Computed values

When Ag6Cl5I (space group Cmmm) is calculated with DFT-PBEsol, the mean atomic volume is 21.4 Å^3/atom.